DFT results

PBEsol predicts that Li2TaNbO6 [C2] (remark: doubtful: it includes the strain energy of another functional's geometry) has an energy of mixing from LiNbO3 and LiTaO3 in the C2/m structure of 0.657 meV/atom.